Simulation summary

reaction of Zn(C2H5)2 with HCl to form Zn(C2H5)Cl and C2H6 in the gas phase by ωB97X-D3(BJ) => reaction entropy at 298 K and 1 bar -3.1 J/(mol K), zero-point contribution to the reaction enthalpy 13.5 kJ/mol
the gas-phase insertion SiHCl3 + SiCl2 → SiHCl2SiCl3 by ωB97X-D3(BJ) => reaction entropy at 298 K and 1 bar -163.3 J/(mol K), zero-point contribution to the reaction enthalpy 5.1 kJ/mol
gas-phase reaction of MoBr4 with NH3 giving the oxidative-addition product MoH(NH2)Br4 by ωB97X-D3(BJ) => reaction entropy at 298 K and 1 bar -153.1 J/(mol K), zero-point contribution to the reaction enthalpy 1.5 kJ/mol
metathesis reaction ScCl3 + AlI3 → ScCl2I + AlClI2 in the gas phase by ωB97X-D3(BJ) => reaction entropy at 298 K and 1 bar 18.7 J/(mol K), zero-point contribution to the reaction enthalpy 0.4 kJ/mol
gas-phase reaction of RhCl(PF3) with N2H4 giving the oxidative-addition product Rh(NH2)2Cl(PF3) by ωB97X-D3(BJ) (remark: the path may end in a higher isomer of the product) => reaction entropy at 298 K and 1 bar -185.5 J/(mol K), zero-point contribution to the reaction enthalpy 4.0 kJ/mol
gas-phase silylation reaction NbBr5 + SiH4 → Nb(SiH3)Br4 + HBr by ωB97X-D3(BJ) => reaction entropy at 298 K and 1 bar 14.0 J/(mol K), zero-point contribution to the reaction enthalpy -1.7 kJ/mol
the gas-phase oxidative addition Ru(chd)(CO)2 + HCl → RuH(chd)Cl(CO)2, chd: 1,3-cyclohexadiene by ωB97X-D3(BJ) (remark: the path may end in a higher isomer of the product) => reaction entropy at 298 K and 1 bar -155.7 J/(mol K), zero-point contribution to the reaction enthalpy 10.4 kJ/mol
metathesis reaction GeH4 + SiH2Cl2 → GeH3Cl + SiH3Cl in the gas phase by ωB97X-D3(BJ) => reaction entropy at 298 K and 1 bar 10.5 J/(mol K), zero-point contribution to the reaction enthalpy 1.7 kJ/mol
gas-phase reaction of IrCl3 with SiH4 giving the oxidative-addition product IrH(SiH3)Cl3 by ωB97X-D3(BJ) (remark: a ground state's spin is unsure; a species has a lower, rearranged form) => reaction entropy at 298 K and 1 bar -148.7 J/(mol K), zero-point contribution to the reaction enthalpy 10.3 kJ/mol
gas-phase reaction of RhH(CO)3 with SiH4 giving the oxidative-addition product RhH2(SiH3)(CO)3 by ωB97X-D3(BJ) => reaction entropy at 298 K and 1 bar -143.5 J/(mol K), zero-point contribution to the reaction enthalpy 9.7 kJ/mol
reaction of SnCl2 with CH3OH to form Sn(CH3O)Cl and HCl in the gas phase by ωB97X-D3(BJ) => reaction entropy at 298 K and 1 bar -14.6 J/(mol K), zero-point contribution to the reaction enthalpy -10.3 kJ/mol
the gas-phase ligand exchange MoO2Cl2 + SiH3N(CH3)2 → MoO2(N(CH3)2)Cl + SiH3Cl by ωB97X-D3(BJ) => reaction entropy at 298 K and 1 bar -10.6 J/(mol K), zero-point contribution to the reaction enthalpy -0.3 kJ/mol
the gas-phase ligand exchange HfF4 + Zn(C2H5)2 → Hf(C2H5)F3 + Zn(C2H5)F by ωB97X-D3(BJ) => reaction entropy at 298 K and 1 bar 19.6 J/(mol K), zero-point contribution to the reaction enthalpy -1.3 kJ/mol
gas-phase reaction HF + Si(CH3)(OSiH3)3 → CH4 + SiF(OSiH3)3, second reactant: a molecular model of a methyl; surface modeled: a low-k organosilicate by ωB97X-D3(BJ) => reaction entropy at 298 K and 1 bar 2.1 J/(mol K), zero-point contribution to the reaction enthalpy 3.6 kJ/mol
the gas-phase silylation RuCl4 + Si2H6 → Ru(SiH3)Cl3 + SiH3Cl by ωB97X-D3(BJ) (remark: a ground state's spin is unsure; a species has a lower, rearranged form) => reaction entropy at 298 K and 1 bar 24.2 J/(mol K), zero-point contribution to the reaction enthalpy 4.6 kJ/mol
gas-phase ligand exchange Pt(MeCp)(CH3)3 + AlCl3 → Pt(CH3)3Cl + Al(MeCp)Cl2 by ωB97X-D3(BJ) => reaction entropy at 298 K and 1 bar 25.1 J/(mol K), zero-point contribution to the reaction enthalpy -0.5 kJ/mol
metathesis reaction Ir(CH2CHCH2)(CO)3 + Al(CH3)3 → Ir(CH3)(CO)3 + Al(CH2CHCH2)(CH3)2 in the gas phase by ωB97X-D3(BJ) => reaction entropy at 298 K and 1 bar 27.6 J/(mol K), zero-point contribution to the reaction enthalpy 0.9 kJ/mol
gas-phase insertion reaction of SiH2 with Al(CH3)2Cl giving Al(SiH2Cl)(CH3)2 by ωB97X-D3(BJ) => reaction entropy at 298 K and 1 bar -138.9 J/(mol K), zero-point contribution to the reaction enthalpy 14.6 kJ/mol
the gas-phase silylation In(CH3)3 + SiHCl3 → In(SiCl3)(CH3)2 + CH4 by ωB97X-D3(BJ) => reaction entropy at 298 K and 1 bar -30.2 J/(mol K), zero-point contribution to the reaction enthalpy 4.7 kJ/mol
metathesis reaction HfI4 + AlH3 → HfHI3 + AlH2I in the gas phase by ωB97X-D3(BJ) => reaction entropy at 298 K and 1 bar 37.3 J/(mol K), zero-point contribution to the reaction enthalpy 2.8 kJ/mol
metathesis reaction SiH2Cl2 + SiH3N(CH3)2 → SiHCl2N(CH3)2 + SiH4 in the gas phase by ωB97X-D3(BJ) => reaction entropy at 298 K and 1 bar -19.6 J/(mol K), zero-point contribution to the reaction enthalpy -3.0 kJ/mol
gas-phase reaction MoCl5 + Si(NH2)4 → Mo(NHSi(NH2)3)Cl4 + HCl, second reactant: a molecular model of an amino group; surface modeled: silicon nitride by ωB97X-D3(BJ) (ωB97X-V for some structures) (remark: the new group bends back onto the metal, which a surface may not allow) => reaction entropy at 298 K and 1 bar -32.2 J/(mol K), zero-point contribution to the reaction enthalpy -8.0 kJ/mol
gas-phase abstraction from BBr3 by SiH3 to form BBr2 and SiH3Br by ωB97X-D3(BJ) => reaction entropy at 298 K and 1 bar 15.0 J/(mol K), zero-point contribution to the reaction enthalpy 5.7 kJ/mol
gas-phase ligand exchange NiCp2 + AlCl3 → NiCpCl + AlCpCl2 by ωB97X-D3(BJ) => reaction entropy at 298 K and 1 bar 29.9 J/(mol K), zero-point contribution to the reaction enthalpy 2.0 kJ/mol